| compound | space group | case | method | remark | result |
|---|---|---|---|---|---|
| GaAl3N4 | Pm, No. 6 | O substitutional on N (O_{N}) (site 1 of 4), 1 in every 16 substituted | PBEsol+D3(BJ) | - | total magnetic moment per cell 0.966 μB; highest spin moment of any atom 0.311 μB |
| W3MoO12 | P4, No. 75 | neutral W monovacancy (V_{W}) (site 3 of 3), 32-atom supercell | DFT (PBE) | - | total magnetic moment per cell 2 μB; highest spin moment of any atom 0.314 μB |
| MgCdS2 | R3m, No. 160 | As substitutional on S (As_{S}) (next to 1 Cd and 3 Mg), 1 in every 14 substituted | DFT (PBEsol) | - | total magnetic moment per cell 0.998 μB; highest spin moment of any atom 0.256 μB |
| 2H-MoSe2 | P63/mmc | neutral Se interstitial, 24-atom cell | PBE+D3(BJ) | doubtful | total magnetic moment per cell 0.138 μB; highest spin moment of any atom 0.030 μB |
| InGaO3 | R-3, No. 148 | neutral In monovacancy (V_{In}), 40-atom supercell | PBE+D3(BJ) | - | total magnetic moment per cell 2.998 μB; highest spin moment of any atom 0.425 μB |
| CdMgBr2I2 | Pmm2, No. 25 | Te substitutional on Br (Te_{Br}) (next to 2 Cd), with 25% tellurium | DFT-LDA | - | total magnetic moment per cell 1 μB; highest spin moment of any atom 0.336 μB |
| rock-salt magnesia | - | neutral Mg monovacancy (V_{Mg}), 32-atom supercell | DFT (PBE) | - | total magnetic moment per cell 1.932 μB; highest spin moment of any atom 0.150 μB |
| germanium(IV) nitride (Ge3N4) | I-43d, No. 220 | neutral N monovacancy (V_{N}), 28-atom supercell | rSCAN | - | total magnetic moment per cell 1 μB; highest spin moment of any atom 0.084 μB |
| MnAlO3 | P-1, No. 2 | Zn substitutional on Mn (Zn_{Mn}), 1 in every 6 substituted | r2SCAN meta-GGA | - | total magnetic moment per cell 3 μB; highest spin moment of any atom 3.254 μB |
| Y2Ga2AlInN6 | P1 | neutral Y vacancy (site 1 of 2), 36-atom cell | DFT (PBE) | - | total magnetic moment per cell 3 μB; highest spin moment of any atom 0.541 μB |
| InGa5N6 | R3, No. 146 | Ni substitutional on Ga (Ni_{Ga}) (site 3 of 3), 1 in every 10 substituted | RPBE | - | total magnetic moment per cell 3 μB; highest spin moment of any atom 1.706 μB |
| CrGaO3 | R3c | neutral Cr vacancy, 40-atom cell | DFT (PBEsol) | - | total magnetic moment per cell 18 μB; highest spin moment of any atom 2.711 μB |
| Sc2H3P3O9 | P63/m, No. 176 | neutral H monovacancy (V_{H}), 34-atom supercell | AM05 | - | total magnetic moment per cell 1 μB; highest spin moment of any atom 0.251 μB |
| HgTiN2 | P3m1, No. 156 | Si substitutional on N (Si_{N}) (4-fold site), 1 in every 18 substituted | DFT-LDA | - | total magnetic moment per cell 0.971 μB; highest spin moment of any atom 0.269 μB |
| W3MoSe6Te2 | P3m1, No. 156 | P substitutional on Se (P_{Se}) (site 1 of 6), with 5.56% phosphorus | DFT-LDA | doubtful | total magnetic moment per cell 0.001 μB; highest spin moment of any atom 0.000 μB |
| Ga4P3As | Amm2, No. 38 | neutral Ga monovacancy (V_{Ga}) (next to 4 P), 32-atom supercell | DFT (PBE) | doubtful | total magnetic moment per cell 1.013 μB |
| ZrSiO4 | F-43m | Al substituting for Si, 1 in 4 | DFT-LDA | - | total magnetic moment per cell 1 μB; highest spin moment of any atom 0.150 μB |
| orthorhombic barium titanium oxide | - | neutral Ti monovacancy (V_{Ti}), 30-atom simulation cell, +2.4% equibiaxial strain parallel to (001) | r2SCAN meta-GGA | - | total magnetic moment per cell 4 μB; highest spin moment of any atom 0.395 μB |
| Al8P4Sb3As | R3m | neutral Al-on-P antisite (site 2 of 2), 32-atom cell | DFT (PBEsol) | doubtful: the moment doesn't fit the electron count, so bands are partly filled on this k-mesh | total magnetic moment per cell 1.559 μB; highest spin moment of any atom 0.118 μB |
| germanium(IV) sulfide (GeS2) | C2/m, No. 12 | Bi substitutional on Ge (Bi_{Ge}), 1 in every 12 substituted | r2SCAN+D3(BJ) | - | total magnetic moment per cell 1 μB; highest spin moment of any atom 0.139 μB |
| Ga3Al3As5Sb | P3m1, No. 156 | neutral As monovacancy (V_{As}) (site 2 of 5), 36-atom supercell | DFT (PBE) | doubtful: the moment doesn't fit the electron count, so bands are partly filled on this k-mesh | total magnetic moment per cell 0.641 μB; highest spin moment of any atom 0.040 μB |
| HfZr3O8 | Pmm2, No. 25 | vanadium substitutional on Zr (site 2 of 2), 1 in every 6 substituted | r2SCAN meta-GGA | - | total magnetic moment per cell 1 μB; highest spin moment of any atom 0.971 μB |
| Ga4Se3S | P3m1, No. 156 | Hg substitutional on Ga (Hg_{Ga}) (site 1 of 4), 1 in every 16 substituted | PBE+D3(BJ) | doubtful: the moment doesn't fit the electron count, so bands are partly filled on this k-mesh | total magnetic moment per cell 0.554 μB; highest spin moment of any atom 0.028 μB |
| CoZnO3 | R-3, No. 148 | neutral Co antisite on the Zn site (Co_{Zn}), 40-atom supercell | SCAN | - | total magnetic moment per cell 11 μB; highest spin moment of any atom 2.915 μB |
| In2Al3Sb5 | P1 | neutral Al vacancy (site 3 of 3), 30-atom cell | DFT (PBE) | - | total magnetic moment per cell 1.005 μB; highest spin moment of any atom 0.077 μB |
| Zn8S7Se | P3m1, No. 156 | Cl substitutional on S (Cl_{S}) (site 2 of 7), with 14.3% chlorine | DFT-LDA | doubtful | total magnetic moment per cell 0.218 μB; highest spin moment of any atom 0.069 μB |
| InGa3Se4 | P3m1, No. 156 | Cl substitutional on Se (Cl_{Se}) (site 3 of 4), 1 in every 16 substituted | PBE+rVV10L | doubtful: the moment doesn't fit the electron count, so bands are partly filled on this k-mesh | total magnetic moment per cell 0.556 μB; highest spin moment of any atom 0.044 μB |
| Ge3Si3N8 | P-6, No. 174 | In substitutional on Ge (In_{Ge}), 1 in every 6 substituted | mBJ | doubtful | total magnetic moment per cell 0.999 μB; highest spin moment of any atom 0.530 μB |
| wurtzite gallium(III) nitride | - | neutral native Ga interstitial (Ga_{i}), 36-atom supercell | WC | - | total magnetic moment per cell 0.923 μB; highest spin moment of any atom 0.112 μB |
| antifluorite dilithium selenide | Fm-3m, No. 225 | I substitutional on Se (I_{Se}), 1 in every 16 substituted | revPBE | doubtful | total magnetic moment per cell 0.003 μB; highest spin moment of any atom 0.000 μB |
| Zn6SSe5 | P3m1, No. 156 | P substitutional on S (P_{S}), 1 in every 4 substituted | r2SCAN meta-GGA | doubtful | total magnetic moment per cell 0.334 μB; highest spin moment of any atom 0.058 μB |
| Zn3SeTe2 | P3m1, No. 156 | Ga substitutional on Zn (Ga_{Zn}) (site 5 of 6), with 5.56% gallium | DFT-LDA | doubtful | total magnetic moment per cell 0.370 μB; highest spin moment of any atom 0.101 μB |